Calculated properties

Compound & Space group & System & Method & Remark & Result \\
\hline
S substituting for Si at the coincidence interface of tetragonal MoSi2(110) with N-terminated wurtzite AlN(000-1) & - & one solute atom per 0.71 nm², matched at 4:9 surface cells, rotated by 0.1°, AlN strained by -2.8% and -3.1% & PBEsol & the same calculation in r2SCAN missed its lab check; an idealized interface, with no sites tried inside the AlN; the conductor would break within itself first; the fracture surfaces are metastable & effect of solute on work of separation, per solute atom, Rice-Wang (positive = cohesion-enhancing, negative = embrittling), MoSi2-side fracture surface carrying the solute -2.02 eV \\
NiAl (nickel monoaluminide) & Pm-3m & Ge on the Al site (Ge_Al) & r²SCAN & - & q_Bader(Ge) -0.14 e; Ge site moment, m(Ge) 0.0 μB; V_rel 0.5 Å3; minimum Ge-Ni distance 2.45 angstrom; minimum Ge-Al distance 2.90 angstrom \\
amorphous InGaZnO4 & - & O atom (bonded to 2 In and 2 Zn; 2.92 Å from the defect) at an O vacancy holding two H (charge +2; as one H on metal and a hydroxyl; the missing O was bonded to 3 In and 1 Zn; nearest metals Zn at 1.7 Å, In at 2.2 Å, In at 2.3 Å, In at 2.5 Å and Zn at 3.0 Å) & LAK on r²SCAN geometries & such values missed their lab check; a learned potential made the glass & electric quadrupole coupling constant C_Q of the O-17 nucleus -2.57 MHz \\
gaseous WCl5 & - & name: tungsten pentachloride & binary-encounter-Bethe (BEB) theory on Hartree-Fock orbitals with an ωB97M-V threshold & not checked against measurements; Hartree-Fock's electronic state may differ from DFT's & total ionisation cross section σ_ion for 10 eV electrons 0.0750 Å²; total ionisation cross section σ_ion for 12 eV electrons 0.224 Å²; total ionisation cross section σ_ion for 15 eV electrons 1.67 Å²; total ionisation cross section σ_ion for 20 eV electrons 6.13 Å²; total ionisation cross section σ_ion for 30 eV electrons 12.3 Å²; total ionisation cross section σ_ion for 50 eV electrons 17.4 Å² \\
clean W(110) surface & - & tricarbonyl(trimethylenemethane)ruthenium adsorbed, 1.13 nm² cell, gas at 10 Pa & transition-state theory on rev-vdW-DF2//r²SCAN+rVV10 & this method missed its lab check on desorption; the adsorbed molecule has a nearly broken bond & log10 of the equilibrium site occupancy (fraction of sites) by the intact molecule at 250 °C, neglecting reactions 0.0 \\
gaseous acetaldehyde (MeCHO) & - & C atom (bonded to H, O and C), isolated molecule & r²SCAN+rVV10 & - & C-H bond distance 1.11 angstrom; C-O bond distance 1.20 angstrom; d(C–C) 1.50 angstrom \\
gas-phase silylation Sc(MeCp)3 + SiH4 → Sc(MeCp)2(SiH3) + MeCpH & - & MeCpH: 1-methylcyclopentadiene & transition-state theory with Eckart tunneling on r²SCAN-D4//ωB97X-D3(BJ) & not checked against measurements & common logarithm of the high-pressure limiting rate coefficient in cm³ molecule⁻¹ s⁻¹ at 100 °C -24.0; common logarithm of the high-pressure limiting rate coefficient in cm³ molecule⁻¹ s⁻¹ at 200 °C -21.8; common logarithm of the high-pressure limiting rate coefficient in cm³ molecule⁻¹ s⁻¹ at 300 °C -20.3; common logarithm of the high-pressure limiting rate coefficient in cm³ molecule⁻¹ s⁻¹ at 400 °C -19.2 \\
reaction TiCl4(g) + 3/2 [AlCl3]2(g) + 13/2 H2(g) → Al3Ti(s) + 13 HCl(g) & - & - & r²SCAN+rVV10//rev-vdW-DF2 & this method missed its lab check, putting depositions too far uphill & electronic energy of reaction 14.80 eV; ΔrG at 200 °C, pi = 1 bar for every gas 11.98 eV; ΔrG at 300 °C, pi = 1 bar for every gas 11.39 eV; ΔrG at 400 °C, pi = 1 bar for every gas 10.82 eV \\
F at the Ir(111)/3C-SiC(111) coincidence interface with Si-terminated SiC & - & one solute atom per 0.77 nm², matched at 4:3 surface cells, rotated by 30°, SiC strained by 1.9% and 1.9% & r²SCAN & this method missed its lab check; an idealized interface, with no sites tried inside the SiC; the conductor would break within itself first & free-surface minus interface segregation energy per solute atom (Rice-Wang, negative = embrittling), with the solute on the Ir fracture surface -1.73 eV; W_sep(segregated) − W_sep(clean), solute on the Ir free surface -0.36 J m⁻² \\
electron-impact cracking of WHCl4 gas to WHCl3⁺ + Cl + 2e⁻ & - & - & ωB97M-V//ωB97X-D3(BJ) & not checked against measurements & thermochemical onset at 0 K 11.13 eV \\
isolated neutral Ne–Ru diatomic system & - & lowest electronic state found, head-on collision, by centre-of-mass energy & scalar-relativistic MP2 & not checked against measurements & minimum interatomic separation R_min in a collision at 1 eV 2.072 angstrom; minimum interatomic separation R_min in a collision at 3 eV 1.765 angstrom; minimum interatomic separation R_min in a collision at 10 eV 1.448 angstrom; minimum interatomic separation R_min in a collision at 30 eV 1.190 angstrom; minimum interatomic separation R_min in a collision at 100 eV 0.915 angstrom; minimum interatomic separation R_min in a collision at 300 eV 0.682 angstrom \\
bare Cu(111) & - & H2 adsorbed on a full inhibitor layer of methanethiol (bound by MeSH → CH3S* + ½ H2; 6.1 per nm²), 1.48 nm² cell & transition-state theory on optB88-vdW//r²SCAN+rVV10 & r2SCAN+rVV10 missed its lab check on layers' densities and losses & log10(k_des/s⁻¹) for molecular desorption at 150 °C 12.9; log10(k_des/s⁻¹) for molecular desorption at 250 °C 12.9; log10(k_des/s⁻¹) for molecular desorption at 350 °C 12.9; log10(k_des/s⁻¹) for molecular desorption at 450 °C 12.8 \\
amorphous InGaO_x (In/Ga = 1/5) & - & In atom (with a share of the trapped electrons; neighbours O at 2.13, 2.14, 2.15, 2.24 and 2.49 Å; nearest metal Ga at 2.92 Å; 2.0 Å from the defect) at an O vacancy (charge 0; the missing O was bonded to 2 In and 2 Ga; nearest metals In at 2.0 Å, In at 2.0 Å, Ga at 2.1 Å, Ga at 2.5 Å and Ga at 3.1 Å) & r²SCAN & not checked against measurements; a learned potential made the glass; with the core hole its sign may differ & initial-state In 1s core-level binding energy shift relative to the In average in the defect-free film -0.12 eV; initial-state ΔBE(In 1s) vs. the same atom without the defect 0.01 eV \\
gaseous RuOF4 & - & name: tetrafluorooxoruthenium & ωB97M-V without VV10//ωB97X-D3(BJ) & - & permanent dipole moment (PDM) 2.31 D \\
vacuum-separated HfO2 (001) slab containing 6 cation planes and constructed from the non-centrosymmetric orthorhombic structure (space group Pca2_1) & - & polar axis c, with 1 NH3 taken up on each face per 26 Å² cell, faces named by its polarization as cut & LDA on r²SCAN+rVV10 geometries & not checked against measurements; the film left that phase as it relaxed, and what it became depends on the search; rough, as the bare film leaves this phase & average adsorption energy E_ads per NH3 molecule, referenced to the clean slab (negative if favourable) -1.705 eV \\
t-ZrO2 (space group P42/nmc) co-doped with 6.25% Gd and 3.12% Ce on cation sites plus 1.56% compensating V_O per O site & - & stress-free, one quasi-random Zr29Gd2CeO63 cell & HSE06 & the same calculation in r2SCAN+rVV10 missed its lab check & εr^S (static, mean) 44.5; smallest principal component of the clamped static dielectric tensor 22.8; median principal value of the static relative permittivity tensor, constant strain 53.6; maximum principal static dielectric constant, strain-clamped 57.2 \\
intact In–O bond near the amorphous Al2O3/amorphous In3GaZn2O8 interface & - & 1.7 Å into the amorphous In3GaZn2O8 from interface 1, total charge 0, reaction: among the atoms of In-O + HF, a step that breaks In-O, Zn-O, O-Al and O-H and forms Ga-F, In-O, In-O and O-H & HISS & one path at one site in one model; a more direct path may be much lower; not checked against measurements & saddle-point energy relative to the neutral site and HF at infinite separation 1.03 eV \\
electron-attachment-induced cleavage of vapor-phase ZnFBr into neutral ZnBr and the atomic fluorine anion & - & - & B2GP-PLYP-D3(BJ)//ωB97X-D3(BJ) & not checked against measurements & thermochemical onset at 0 K 1.73 eV \\
Ir (iridium) & Fm-3m & Cu_Ir-C_i pair, 108-site supercell, 3.36 Å apart, sharing 3 host neighbours, C beside 6 Ir & r²SCAN & - & relaxation volume difference ΔΩ_rel (pair minus sum of isolated defects) -0.1 Å3; max. displacement of a matrix atom 0.11 angstrom; q_Bader(Cu) 0.39 e; minimum Cu-Ir distance 2.69 angstrom; distance of the copper atom from its nominal lattice position 0.04 angstrom; q_Bader(C) -0.61 e \\
In2O3 (cubic, Ia-3) with 6.25% W occupancy of the In sublattice (1.9×10²¹ cm⁻³) & - & periodic array of neutral dopants, site beside 6 O, at the undoped r2SCAN lattice, site symmetry 2 & r²SCAN & not checked against measurements; another form is close in energy, and other methods may prefer it & mean normal strain (εxx + εyy + εzz)/3 on freeing the cell 0.128 %; lattice strain Δa/a0 normalised by the number of dopant atoms per unit volume 0.67 Å3; computed Eg(strained) − Eg(unstrained) for the dopant-induced lattice strain alone -0.022 eV \\
amorphous In-Ga-Zn oxide (In:Ga:Zn = 1:4:1) & - & Ga atom (neighbours O at 1.82, 1.87 and 1.91 Å; nearest metal Zn at 2.61 Å; 3.89 Å from the defect) with the most spin in its sphere at an O vacancy holding one H (charge 0; as H on metal; the missing O was bonded to 1 In, 1 Ga and 2 Zn; nearest metals Zn at 1.7 Å, Zn at 1.9 Å, Ga at 2.2 Å, In at 2.4 Å and Ga at 3.5 Å) & LAK on r²SCAN geometries & not checked against measurements; a learned potential made the glass; the isotropic part lacks core polarization; this form is never the stable one in HSE06 & ⁶⁹Ga isotropic hyperfine coupling constant 1770 MHz; ⁶⁹Ga principal hyperfine coupling (smallest in magnitude) 1696 MHz; ⁶⁹Ga hyperfine principal value (intermediate in magnitude) 1698 MHz; largest-magnitude ⁶⁹Ga A-tensor principal component 1916 MHz \\
low quartz (silicon dioxide) & - & Si self-interstitial (Si_i), net spin 0 μB at charge +4 and 1 μB at charge +3, in a metastable form at charge +4 & r²SCAN & one charge is never the lowest (negative U); an unsure charge correction & generalized coordinate change ΔQ, charge states +4/+3 8.39 amu^½ Å; largest atom displacement on changing charge state, +4/+3 0.69 angstrom \\
gaseous WO2Et2 & - & name: diethyldioxotungsten & r²SCAN-D4//ωB97X-D3(BJ) & not checked against measurements & IP_vert 9.62 eV; adiabatic ionisation potential (AIP) for forming the rearranged cation 9.14 eV; vertical EA 0.53 eV; AEA 1.07 eV; E(neutral) − E(anion) at the anion's equilibrium geometry 1.75 eV \\
β-silicon nitride & P6_3/m & complex formed by P on the Si site and interstitial H (P_Si–H_i), in its lowest form at each charge & HSE06 & the pair may not be bound; not checked against measurements & relaxation volume at charge +2, Fermi level at the top of the valence band -0.6 Å3; relaxation volume of the defect with charge +2, electron chemical potential at the CBM 3.8 Å3; dE_f/dε_∥ ((001) biaxial strain, tension positive, charge state +2, EF = E_VBM) -23 meV/%; strain derivative of the defect formation energy for uniaxial stress along [100] (tensile strain positive), charge state +2, EF at the VBM, minimum over defect orientations -18 meV/%; formation energy change per unit tensile strain under [100] uniaxial stress, highest value over orientations, q = +2, EF at the valence band maximum 1 meV/% \\
clean Rh(111) surface & - & surface Rh atom (bonded to 9 Rh, and to Ta of the adsorbate; 0.1 Å above the adsorbate-free surface's top heavy atom) beside intact adsorbed Ta(NMe2)5, coverage 1.01 per nm² & PBEsol ΔSCF on r²SCAN+rVV10 geometries & its lab check passed, but had no case like this; at best metastable, as a reacted form is lower & binding energy Eb of the rhodium 3d5/2 level with respect to the Fermi energy after calibration to one experimental line 306.81 eV; rhodium 3d5/2 core-electron binding energy shift (ΔCEBE) from the same level in the substrate -0.41 eV \\
surface step Al(Me-amd)(CH3)2(ads) → Al(Me-amd)(CH3)(ads) + CH3(ads) on the Al/Ir termination of IrAl(110) & - & Me-amd: N,N'-dimethylacetamidinate & RPBE//rev-vdW-DF2 & the barrier may be too low, as DFT didn't follow the whole path & forward activation barrier from the adsorbed reactant 0.82 eV; TS energy vs. gas-phase reactant 0.66 eV \\
amorphous In-Ga-Zn oxide (In:Ga:Zn = 2:1:1) & - & random O atom, defect-free & LAK with a full core hole on r²SCAN geometries & such values missed their lab check; a learned potential made the glass & photon energy at which the O K-edge absorption cross-section rises to 0.25 Mb (mean of the 4 sites where the absorber is bonded to 3 In, 1 eV broadening, calibrated on the experimental ZnO peak) 531.02 eV; average O K-edge NEXAFS onset energy (5 sites each bonded to 3 In and 1 Zn, 0.25 Mb cross-section criterion, 1 eV broadening, aligned using the experimental ZnO peak) 531.62 eV; photon energy at which the O K-edge absorption cross-section rises to 0.25 Mb (mean of the 5 sites where the absorber is bonded to 4 In, 1 eV broadening, calibrated on the experimental ZnO peak) 531.46 eV; average O K-edge NEXAFS onset energy (3 sites each bonded to 1 In and 2 Ga, 0.25 Mb cross-section criterion, 1 eV broadening, aligned using the experimental ZnO peak) 532.35 eV; O K-edge NEXAFS centroid position (528 to 548 eV, broadened by 1 eV, energy axis calibrated on the experimental ZnO peak, mean of 32 absorbing sites) 538.40 eV; O K-edge NEXAFS centroid position over 528–548 eV, lowest among 32 sites, after broadening by 1 eV and aligning to the peak measured for ZnO 538.04 eV \\
(111)-oriented CoSi2 with a bare surface ending in the atomic planes Si, Co, Si & - & C atom (bonded to 3 H and C; one of 2 alike) of intact adsorbed acetone, coverage 0.91 per nm² & r²SCAN ΔSCF on r²SCAN+rVV10 geometries & not checked against measurements; a bond of the surface opens & core-level C 1s binding-energy shift (relative to C bonded to 3 H and C in gaseous acetone, after adding the adsorbate-free surface's work function) -1.71 eV; initial-state part of the C 1s shift (relative to C bonded to 3 H and C in gaseous acetone, after adding the adsorbate-free surface's work function) 0.34 eV; final-state (screening) part of the C 1s shift (relative to C bonded to 3 H and C in gaseous acetone, after adding the adsorbate-free surface's work function) -2.05 eV \\
gas-phase dissociative ionization e⁻ + AlMe(NiPr2) → Al(NiPr2)⁺ + CH3 + 2 e⁻ & - & - & B2GP-PLYP-D3(BJ)//ωB97X-D3(BJ) & not checked against measurements & thermochemical onset at 0 K 8.97 eV \\
amorphous In-Ga-Zn-O (In:Ga:Zn = 2:2:1) & - & O atom (bonded to 1 In, 1 Ga and 1 Zn; 3.15 Å from the defect) at interstitial H (charge -1; as H on metal; nearest metals Ga at 1.6 Å, In at 1.9 Å, Ga at 2.7 Å, Zn at 3.1 Å and Ga at 3.2 Å) & HSE06 on r²SCAN geometries & such values missed their lab check; a learned potential made the glass; usually not the lowest form at this charge & electric quadrupole coupling constant C_Q of the O-17 nucleus 4.64 MHz \\
gas-phase reaction Al(CH3CH(CH3)O)(C2H5)2 → Al(C2H5)2(CH3) + CH3CHO & - & - & PBE0-D3(BJ) & not checked against measurements & reaction enthalpy at 298 K 178.9 kJ mol⁻¹; ΔS at 298 K and 1 bar 191 J/(mol K) \\
distorted cubic TaN(100) without adsorbates & - & C atom (in C3H9Si; bonded to 3 H and Si; C-Si 1.89 Å; one of 2 alike) of reacted SiMe3Cl (split into C3H9Si (on Ta) and Cl (on Ta)), coverage 0.65 per nm² & r²SCAN ΔSCF on r²SCAN+rVV10 geometries & not checked against measurements; the thin slab distorts; the surface is metastable, as it has a lower form; the slab is probably too thin, so it may be 0.4 eV off; other products may be lower & C 1s core-level shift relative to C bonded to 3 H and Si in gas-phase SiMe3Cl (adsorbate-free surface's work function added) -2.72 eV; initial-state part of the C 1s shift (relative to C bonded to 3 H and Si in gaseous SiMe3Cl, after adding the adsorbate-free surface's work function) -0.83 eV; final-state (screening) part of the C 1s shift (relative to C bonded to 3 H and Si in gaseous SiMe3Cl, after adding the adsorbate-free surface's work function) -1.89 eV \\